reaction Ru(Me-amd)2(CO)2* → Ru(CH3NC(CH3)NCH2)(Me-amd)(CO)2* + H* on Ru(0001) precovered with 3.8 NH per nm², 1.59 nm² cell, Me-amd: N,N'-dimethylacetamidinate by RPBE//rev-vdW-DF2 → ETS − E(gas-phase reactant) 1.04 eV
reaction Rh(CH2CHCHCH2)(Cp)* → Rh(CH2CHCHCH)(Cp)* + H* on Rh(111) precovered with 5.7 NH per nm², cell cross-section 1.57 nm^2 by RPBE//rev-vdW-DF2 → ETS − E(gas-phase reactant) 2.62 eV
the reaction CH3CH2OH* → CH2CH2OH* + H* on Mo(110) precovered with 1.7 C6H6 per nm², 1.75 nm² cell by rev-vdW-DF2 (remark: this method missed its lab check on clean surfaces' barriers; any barrier to entering the layer is left out) → ETS − E(gas-phase reactant) -0.07 eV